Calculated properties

With r2SCAN+rVV10, we obtain for tricarbonyl(trimethylenemethane)ruthenium adsorbed on a full inhibitor layer of CF3COOH (bound by CF3COOH + OH* → C2O2F3* + H2O; 3.4 per nm²), less one molecule per cell, on amorphous SiO2 with 4.1 OH per nm² (1.45 nm² cell) (remark: one patch of a glass that a learned potential made; the slab has a lower form) a minimum interatomic distance between O of the adsorbed molecule and C of the inhibitor layer of 2.82 angstrom, a Δz of the precursor's Ru from the undisturbed layer's top heavy atom, positive above it of -0.1 angstrom and a Bader charge of the adsorbate of 0.02 e.